Computed values

[r2SCAN] rutile NbO₂ [P4₂/mnm, #136] (remark: the crystal is unstable): energy released upon reaction with solid Ni = 0.12 eV per Ni atom
[r2SCAN] CaAgSi2 [Cmcm] (remark: the crystal is unstable): energy released upon reaction with solid Ni = 1.72 eV per Ni atom